With PBE, we obtain for ScInO3 (R3c) a one-third of the trace of the high-frequency dielectric tensor of 4.805, a long-wavelength refractive index n<sub>∞</sub> averaged over polarisation directions of 2.192 and a birefringence (n<sub>e</sub> − n<sub>o</sub>) of -0.071. With LDA, we obtain for hexagonal GaTe (P6<sub>3</sub>/mmc) a N(E) within ~0.2 eV of E<sub>F</sub> of 0.018 states/eV per atom. Calculations on the ordered CdS<sub>0.5</sub>Se<sub>0.5</sub> (11-20) surface (R-3m) (d<sub>slab</sub> = 4.0 Å) with PBEsol yield an ionization energy of 5.40 eV. With PBE, we obtain for Mg replacing Si (site 3 of 4) in ordered Si<sub>0.5</sub>Ge<sub>0.5</sub> (P1) (1 out of 16) a ΔE<sub>sub</sub> of 1.48 eV. With PET-OMat-S (machine-learned potential), we obtain for C substituting for N (next to 2 Hf and 4 Ti) in HfTiN2 (Pmmm) (under +0.5% of biaxial strain in the (100) plane ({110} on the underlying cubic axes), 1 in 16) a ΔE<sub>sub</sub> of 1.44 eV. With LDA, we obtain for Ba<sub>3</sub>CaZr<sub>4</sub>O<sub>12</sub> (P-42m) a hole effective mass (harmonic mean over directions) of 4.149 mₑ. Calculations on the (010) surface of Al2Se3 (Cc) (10.0 Å film) with SCAN (remark: doubtful: it includes the strain energy of another functional's geometry) yield a surface energy σ of 0.49 J m-2. With PBE, we obtain for a 2D form of AlF<sub>3</sub> an ionization energy of 10.63 eV. Calculations on neutral H in an interstitial position in Cu3Au-type MnZn<sub>3</sub> (32-atom simulation cell, Mn-rich chemical potentials) with PET-OMat-S (machine-learned potential) (remark: not the ground state) yield an E<sub>f</sub> of 0.80 eV. Calculations on the (110) surface of NiSi2 (Fm-3m) (5.8 Å film) with PBE yield a work function φ of 4.97 eV. Experimentally, NiSi2 (Fm-3m) has a work function of 5.03 eV. With PBEsol, we obtain for Zn<sub>10</sub>S<sub>6</sub>Te<sub>3</sub>Se (P1) an E<sub>form</sub> of -0.65 eV/atom. Calculations on the AgAl<sub>4</sub> (100) surface (C2/m) (d<sub>slab</sub> = 8.2 Å) with LDA (remark: doubtful: it includes the strain energy of another functional's geometry) yield a surface energy σ of 1.16 J m-2. With PBE, we obtain for the hexagonal FeGe (10-10) surface (P6/mmm) (d<sub>slab</sub> = 11.5 Å) a surface energy σ of 1.34 J m-2. Calculations on the inverse Heusler Cr<sub>2</sub>CoAl (110) surface (d<sub>slab</sub> = 8.1 Å) with PBE (remark: doubtful) yield an avg. NN distance r<sub>NN</sub> of 2.305 Å, an extent of the slab's atomic coordinates along the surface normal of 6.632 Å and a minimum interatomic distance of 2.181 Å. With PBEsol, we obtain for the (11-20) surface of VSiC2 (R3m) (9.2 Å film) a work function φ of 4.52 eV. With r2SCAN, we obtain for the RuNiGe<sub>2</sub> (110) surface (P4/mmm) (d<sub>slab</sub> = 6.4 Å) (remark: doubtful: it includes the strain energy of another functional's geometry) a surface energy σ of 0.77 J m-2. Calculations on In replacing Zn in zinc-blende ZnS (F-43m) (1 out of 16) with PBEsol yield a lattice parameter along the a axis of 5.412 Å, an average distance from the dopant site to its 4 nearest neighbors of 2.598 Å and a relative change in volume per atom of 2.854 %. Calculations on ordered Al<sub>0.25</sub>Ga<sub>0.75</sub>N (P-43m) with HSE06@PBE yield a computed band-gap energy of 3.65 eV. Experimentally, Al0.25Ga0.75N (alloy, amorphous) has an optical gap of 4.1 eV (film, from transmission cutoff near 300 nm, UV-visible transmission). Calculations on N replacing C (next to 4 Ta and 2 Zr) in ZrTa<sub>4</sub>C<sub>5</sub> (I4/m) (1 out of 15) with PBE (remark: doubtful: it includes the strain energy of another functional's geometry) yield a ΔE<sub>sub</sub> of -1.19 eV. Calculations on Cu<sub>2</sub>InAlO<sub>4</sub> (C2/m) with LDA yield an E<sub>form</sub> of -1.82 eV/atom. Calculations on HfSSe (P-3m1) with PBE+D3(BJ) yield a mean atomic volume of 23.0 A^3/atom. Calculations on PdNiSi2 (P21/m) with PBEsol yield a lattice parameter along the a axis of 5.352 Å, a lattice parameter b of 3.389 Å, a c of 5.837 Å, a density ρ of 6.942 g/cm³, an avg. NN distance r<sub>NN</sub> of 2.327 Å and a lattice angle β of the conventional cell of 90.44 degrees. Calculations on a neutral Te-on-Se antisite defect in WMoSe<sub>2</sub>Te<sub>2</sub> (P-6m2) (24 atoms per supercell) with HSE03 yield a computed maximum gap around the Fermi energy of 0.637 eV and a computed E<sub>gap</sub> (HOMO-LUMO) of 0.637 eV. Calculations on a neutral Hg vacancy in PbHgS2 (R3m) (28-atom cell, from the pure elements) with PET-OMat-S (machine-learned potential) yield an E<sub>f</sub> of 1.91 eV. With LDA, we obtain for As replacing Te (next to 3 Hf) in Hf<sub>2</sub>ZrSe<sub>3</sub>Te<sub>3</sub> (Cm) (x_As = 16.7%) (remark: doubtful: the average over energy may be far from the value at the Fermi level itself, and can even change the other way) a N(E) within ~0.4 eV of E<sub>F</sub> of 0.270 states/eV per atom. Calculations on the ordered In<sub>0.5</sub>Ga<sub>0.5</sub>Sb (11-20) surface (P3m1) (d<sub>slab</sub> = 9.1 Å) with PBE yield an ionization energy of 4.76 eV. With PBEsol, we obtain for the neutral F vacancy (site 3 of 4) in Na<sub>4</sub>CuPdF<sub>8</sub> (P-1) (28 atoms per supercell) a largest host-atom relaxation distance of 0.756 Å. With PBE, we obtain for the Pd<sub>4</sub>Co<sub>2</sub>Si<sub>3</sub> (010) surface (Amm2) (d<sub>slab</sub> = 5.2 Å) a work function φ of 4.58 eV. Calculations on Cd<sub>2</sub>ZnCl<sub>6</sub> (P-3m1) with r²SCAN+D3(BJ) yield a computed maximum gap around the Fermi energy of 4.304 eV and a computed E<sub>gap</sub> (HOMO-LUMO) of 4.304 eV. Calculations on the TiCuAl (11-20) surface (P3m1) (d<sub>slab</sub> = 5.6 Å) with rev-vdW-DF2 (remark: doubtful: it includes the strain energy of another functional's geometry) yield a surface energy σ of 1.57 J m-2. With LDA, we obtain for a (10-10)-oriented slab of FeSe (thickness t ≈ 10 Å) a magnetic moment per atom of 1.02 μB/atom. With PBEsol, we obtain for the (010) surface of Fe2Co2PtNi (Amm2) (7.3 Å film) a work function φ of 4.84 eV.